* vitreous LaAlO3, one Ne atom, lowest-energy interstitial site of one cell, centre 2.4 Å from the nearest pristine host atom, shortest contact with the host Ne···O 2.60 Å, static configuration: r2SCAN+rVV10 (remark: a learned potential made the glass) neon partial charge from Bader analysis -0.05 e, maximum displacement magnitude among the glass matrix atoms 0.26 Å, strain energy E_strain of the host glass 0.10 eV